GaAl4N5 (I4/m), -3% uniaxial strain along [100] / mTASK / electron band mass: 0.48 mₑ
cubic AlBa2SbO6 (Fm-3m) / DFT (PBEsol) / electron band mass: 0.24 mₑ
RbCoO2 (P63/mmc) / hybrid DFT (HSE06) / electron band mass: 1.24 mₑ
monoclinic ordered Mg0.5Hg0.5S (C2/c) / DFT (PBEsol) / electron band mass: 0.56 mₑ
orthorhombic ZrSi3C4 (Amm2) / DFT (PBEsol) / electron band mass: 0.46 mₑ
hexagonal CHF3 (P6_3), under 3 GPa / rVV10 / electron band mass: 3.58 mₑ
Sr4Hf3O10 (I4/mmm) / DFT (PBEsol) / electron band mass: 0.48 mₑ
triclinic C26H10N4Se4 (P-1) / rVV10 (remark: doubtful: the gap is so narrow that the bands may be inverted) / electron band mass: 1.44 mₑ
triclinic Hg2Ba4AsP3 (P1), 44% unlike-species pairs, P1 ordering / DFT (PBEsol) (remark: doubtful: it relaxed to a cell whose proportions differ from the given one's by over 8%) / electron band mass: 0.14 mₑ
Mo4SSe3Te4 (Cm), +3.6% shear strain between [010] and [100] / r2SCAN+rVV10 / electron band mass: 0.63 mₑ
monoclinic CdLiCl3 (C2/m) / optB88-vdW / electron band mass: 0.47 mₑ
hexagonal zirconium(IV) sulfide (P6_3mc), (0001) plane strained biaxially by +1% / r2SCAN+D3(BJ) / electron band mass: 0.74 mₑ
monoclinic MgSnPbTe3 (C2/m), 57% unlike-species pairs, C2 ordering / rVV10 / electron band mass: 0.24 mₑ
tetragonal aluminium selenide (I4_1md) / DFT (PBEsol) / electron band mass: 0.31 mₑ
tetragonal BiCu2LaO2Se2 (P4mm) / DFT (PBEsol) (remark: doubtful: the gap is so narrow that the bands may be inverted) / electron band mass: 0.17 mₑ
Sn4HfS4Se6 (P3m1) / HSE06+D3 / electron band mass: 0.44 mₑ
CSe2 (P42/mnm) / rVV10 (remark: doubtful) / electron band mass: 0.82 mₑ
monoclinic C3BrN (P2_1/m), under 3 GPa / r2SCAN+D3(BJ) / electron band mass: 0.80 mₑ
rhombohedral ZnNiLa2O6 (R-3) / DFT (r2SCAN) / electron band mass: 1.29 mₑ
monoclinic Cd2Pb4TeSSe4 (C2), biaxially strained by +1.6% in the (100) plane, cell otherwise fixed / DFT (PBEsol) (remark: doubtful: the gap is so narrow that the bands may be inverted) / electron band mass: 0.17 mₑ
NaCdCO3F (P-6m2) / DFT (PBEsol) / electron band mass: 0.43 mₑ
hexagonal ZnMg2BN3 (P6_3/mmc), (0001) plane strained biaxially by -0.75% / DFT (r2SCAN) / electron band mass: 0.25 mₑ
MgCd2Se3 (P3m1), on the lattice of MgCd2S3 / DFT (r2SCAN) / electron band mass: 0.15 mₑ
orthorhombic PdTl2F3Br (Amm2) / GLLB-SC (remark: doubtful: the differences between the cells may be largely numerical noise or rounding) / electron band mass: 1.64 mₑ
rhombohedral Ga4HgAs4Se (R3m) / DFT (r2SCAN) / electron band mass: 0.04 mₑ
tetragonal TiCa2O4 (P4_122), +1.5% strain along [001], no Poisson relaxation / DFT (r2SCAN) / electron band mass: 1.48 mₑ
orthorhombic Hf3Pb2CaO9 (Cmmm), under 3 GPa / DFT (r2SCAN) / electron band mass: 0.58 mₑ
cubic TlBiF6 (Fm-3m), uniaxially strained by +2.4% along [001] / DFT (r2SCAN) / electron band mass: 0.43 mₑ
Mg2Cd2S3Se (R3m) / DFT (r2SCAN) / electron band mass: 0.21 mₑ
orthorhombic potassium aluminate (Pbca), biaxially strained by +1.6% in the (001) plane, cell otherwise fixed / HLE16 / electron band mass: 0.53 mₑ
C4H2N10O7 (Pc), at 3 GPa / HSE06+D3(BJ) (remark: doubtful: the cell isn't fully relaxed) / electron band mass: 5.08 mₑ
orthorhombic Ga2Na2SeTe3 (Fmm2) / DFT (PBEsol) / electron band mass: 0.23 mₑ